[r²SCAN + spin-orbit coupling] CaMnB4 in Pbam: magnetic anisotropy constant = 0.0094 MJ/m³, magnetic anisotropy energy = 0.0034 meV per magnetic atom